DFT results

[DFT (r2SCAN)] W3V2 (R-3m): atomic volume = 14.8 Å3/atom